Calculated properties

When ordered BiOBr0.5Cl0.5 [Imma] is calculated with r²SCAN (remark: doubtful: it includes the strain energy of another functional's geometry), the energy of mixing from BiOBr and BiOCl in the P4/nmm structure is 4.636 meV/atom.